Computed values

[r²SCAN] Ca2Ga3 in Fdd2, #43, P_{i} center: ΔV on adding one P atom = 27.3 Å3, difference in total cell magnetic moment (with minus without one interstitial P atom) = 0.00 μ_B
[r²SCAN] La2Sc2O5 in Imma, #74, P_{i} center: ΔV on adding one P atom = 26.8 Å3, difference in total cell magnetic moment (with minus without one interstitial P atom) = 1 μ_B
[r²SCAN] Zr3Ta3N in Fd-3m, #227, P_{i} center (remark: with one N atom pushed out of its site): ΔV on adding one P atom = 26.3 Å3
[r²SCAN] cubic Zn3N2, P_{i} center (remark: with one N atom pushed out of its site): ΔV on adding one P atom = 25.6 Å3